Simulation summary

| crystal | space group | system | functional | remark | result | experimental value |
|---|---|---|---|---|---|---|
| Pb2GeSiO8 | Pm | - | DFT (PBEsol) | - | ⟨d⟩ from the Pb site to its 6 NNs 2.148 Å | - |
| Na4TlMnO4 | Pmn21 | - | PBE+U | - | magnetic moment per atom 0.4 μ_B/atom | - |
| hexagonal tungsten disilicide | - | - | hybrid DFT (HSE06) | - | computed direct band gap 1.189 eV | - |
| WRe3Se2Te6 | P3m1 | - | WC | - | computed band gap Eg 0.0 eV | - |
| dimanganese trioxide | Cmcm | - | DFT (PBE) | - | magnetic moment per atom 1.5 μ_B/atom | - |
| BeZnSeTe | P3m1 | -3% biaxial strain in the (0001) plane | RPBE | doubtful | conduction-band effective mass 0.19 m_0 | - |
| SrCdO2 | P4/mmm | - | DFT (r2SCAN) | - | atomic volume 15 Å3/atom | - |
| Y2Ni2SiTe | R3m | (0001) plane strained biaxially by -1% | DFT (LDA) | - | computed direct band gap 0.727 eV | - |
| YLuAl2O6 | I-42m | - | MACE-MPA-0 (machine-learned potential) | - | formation energy -3.4 eV/atom | - |
| LiMn2O3 | C2/c | (100) plane strained biaxially by +3% | PW91 | not the ground state | magnetic moment per atom 1.4 μ_B/atom | - |
| Pb2HgI6 | P3m1 | - | PBEsol+D3 | - | conduction-band effective mass 0.54 m_0 | - |
| Cs2TlBiCl6 | Fm-3m | - | DFT (PBEsol) | - | a-axis length 11.30 Å; ρ 4.105 g cm⁻³; mean nearest-neighbour (NN) spacing 2.978 Å | - |
| La2ScAlSe6 | P4/mmm | - | SevenNet-l3i5+D3(BJ) (machine-learned potential) | - | atomic volume 25 Å3/atom | - |
| Cd3MgZn2O6 | P31m | - | PBE0@PBE | - | computed direct band gap 2.474 eV | - |
| B2 CoFe | Pm-3m | - | DFT (PBE) | - | density of states N(E) averaged over approximately EF ± 0.2 eV 0.719 states/eV per atom; average Fermi velocity 3.853 10⁵ m/s; spin polarisation near the Fermi level -57.40 %; maximum spin magnetic moment on a single atom 2.785 μ_B | ordered moment = 3 μB (B2, for Fe, ordered alloy, approximate value, polarised neutron diffraction) |
| Fe2Co3Ni3 | P-4m2 | - | DFT (PBE) | doubtful: it includes the strain energy of another functional's geometry | formation energy 0.0 eV/atom | - |
| SrZrO3 | Pnma | -2% uniaxial strain along [010] | DFT (r2SCAN) | doubtful | mh* (harmonic average over directions) 3.647 m_0 | - |
| silicon dioxide | I4/mmm | at 6 gigapascals | DFT (PBEsol) | - | (V − V0)/V0 -4.223 % | - |
| GeGa4Te7 | P-3m1 | - | DFT (LDA) | - | atomic volume 26 Å3/atom | - |
| HfZr2Ti2N5 | R-3m | - | MS2 | - | computed band gap Eg 0.0 eV | - |
| HfNiSi | F-43m | - | PW91 | - | mh* (harmonic average over directions) 0.687 m_0 | - |
| Lu2ScAlO6 | P4/mmm | - | DFT (PBEsol) | - | formation energy -3.1 eV/atom | - |
| HfZrTi4N6 | C2/m | uniaxially strained by +2.4% along [001] | SevenNet-0 (machine-learned potential) | - | total energy per atom referenced to zero strain 4.527 meV per atom; uniaxial stress σ (positive in tension) 5.966 GPa | - |
| ZnAl2P2I2 | C2 | (001) plane strained biaxially by +2% | HSE06@PBE | - | computed direct band gap 2.154 eV | - |